r²SCAN gives a BiTeF(101) slab in P4/nmm a surface energy of 0.08 J/m2.

r²SCAN predicts that CaGeSi4 in P-3m1 has a density of 2.93 g/cm³, an energy above competing phases of 40 meV/atom, a cohesive energy of 4.32 eV/atom and a states at Fermi level of 0.06 per eV per atom.

r²SCAN predicts that Sn2GeN4 in Fd-3m has a density of 7.23 g/cm³, an energy above competing phases of 171 meV/atom and a cohesive energy of 4.11 eV/atom.

r²SCAN predicts that Hf2Ti3GeO12 in P-1 has a density of 6.85 g/cm³, an energy above competing phases of 21 meV/atom and a cohesive energy of 6.82 eV/atom.

r²SCAN gives Cu2In6O5Br5 in Immm a formation energy of -1.20 eV/atom.

r2SCAN, without spin-orbit coupling, over all directions predicts that alpha-MgH2 in P42/mnm has an electron effective mass of 0.51 m_e.

r²SCAN predicts that an Y2Cu3Zn14(10-11) slab in R-3m has a surface energy of 1.39 J/m2.

Meep, on r2SCAN+U predicts that ordered Zr0.8Ti0.2O in P31m (gap: own, wavelength: 365, period: 100, width: 30, height: 150) has a wire-grid extinction ratio at 365 nm of 24.8 dB and a wire-grid transmittance at 365 nm of 66 %.

r2SCAN+rVV10 gives a CaSn2S2(10-11) slab in P-3m1 (remark: perhaps lowered by a distortion) a surface energy of 0.51 J/m2.

r²SCAN gives Hf2N in P-3m1 a bulk modulus of 189 GPa.

r2SCAN+rVV10 predicts that Mg3H2O2 in R-3m has a formation energy of -1.81 eV/atom.

r²SCAN gives Ni2AlSi in Fm-3m a volume of 11.2 Å³/atom.

r²SCAN predicts that a Pm2Si2O7(10-1) slab in P2_1/c has a surface energy of 0.95 J/m2.

HSE06 predicts that LaGa3O6 in C2/c has a computed band gap of 4.63 eV.

r2SCAN, harmonic predicts that Na5Ca2N in R-3m has a lowest optical phonon at Γ (negative if imaginary) by r2SCAN of 17 cm⁻¹, a highest phonon at Γ without the LO shift by r2SCAN of 383 cm⁻¹, a lowest phonon among the waves that double the cell (negative if imaginary) by r2SCAN of 8 cm⁻¹, a most imaginary phonon (negative, or 0 if there is none) by r2SCAN of 0 cm⁻¹, a top of the phonon spectrum by r2SCAN of 461 cm⁻¹ and a mean phonon frequency by r2SCAN of 150 cm⁻¹.

r2SCAN+rVV10 gives SrY3Te3I2 in P3m1 a density of 5.48 g/cm³, an energy above competing phases of 66 meV/atom, a cohesive energy of 4.46 eV/atom and a states at Fermi level of 0.48 per eV per atom.

Boltzmann equation in PET-MAD, on a structure that the potential relaxed and DFT didn't predicts that Si5C2N4 in P31m (temperature: 300, grain: 20) has a mean lattice thermal conductivity at 300 K by the Boltzmann equation in a learned potential of 182.77 W/(m K), a lattice thermal conductivity in its best direction at 300 K by the Boltzmann equation in a learned potential of 195.52 W/(m K), a lattice thermal conductivity in its worst direction at 300 K by the Boltzmann equation in a learned potential of 176.39 W/(m K), a ratio of the best direction's lattice thermal conductivity to the worst's at 300 K by the Boltzmann equation in a learned potential of 1.11, a mean lattice thermal conductivity with one isotope of each element at 300 K by the Boltzmann equation in a learned potential of 190.01 W/(m K) and a mean width of the phonons, as a share of their frequency, at 300 K by the Boltzmann equation in a learned potential of 0.19 %.

HSE06 predicts that AgGaSi2As4 in I-4 has a computed least direct gap of 0.89 eV.

r2SCAN+rVV10 predicts that CsDyZnTe3 in Cmcm has a formation energy of -1.31 eV/atom.

r²SCAN gives the (100) surface of TlPb2InSe4 in Cmmm a surface energy of 0.23 J/m2.

r²SCAN predicts that ScGa2 in Cmcm has a phonon-limited resistivity at 300 K along the best direction in r2SCAN of 20.94 μΩ cm, a ratio of the highest to the lowest resistivity by direction in r2SCAN of 2.05, a phonon-limited resistivity at 77 K by Ziman's formula in r2SCAN of 4.20 μΩ cm, a rise of the phonon-limited resistivity with temperature at 300 K in r2SCAN of 0.362 % per K, a Drude lifetime of the electrons at 300 K in r2SCAN of 9.7 fs and a plasma energy in r2SCAN of 4.37 eV.

HSE06 predicts that CaSiTeO6 in P6_322 has a lattice thermal conductivity in its best direction at 300 K by the Boltzmann equation in HSE06 of 20.38 W/(m K).

r2SCAN+DMFT at 600 K with no U on the anions predicts that Nb3V3O8 in P2_1/m (double counting: following, bands: r2scan, kelvin: 600, wavelength: 633) has a gap of the paramagnet in DMFT's optics of 1.2 eV, a reflectance at 633 nm by DMFT of 34 %, an absorption coefficient at 633 nm by DMFT of 24.9 per μm, a photon energy at which an insulator's absorption reaches 5 per μm by DMFT of 1.3 eV and a solar absorptance of an insulator's 200 nm film by DMFT of 70 %.

vdW-DF-cx predicts that CdI2-type hafnium disulfide has a magnetic moment of 0.00 μB/atom.